DFT results

monoclinic HZO (space group Pc), Y<sub>Zr</sub>-H<sub>i</sub> pair, polar o-phase, Hf/Zr on alternating (001) planes, q = -2, defect point group C1; HSE06 at r²SCAN's lattice; H-Hf bond distance at the defect in the 96-site cell with one k-point 2.014 angstrom